## CaPd$_2$In$_7$(100) surface (I4/mmm, #139), 9.2 Å film
HSE06 results
work function Φ: 4.04 eV